Task: estimate the HSE06 hybrid DFT result for CrOF2 (C2/c, no. 15).
Answer: HSE06 band gap 0.54 eV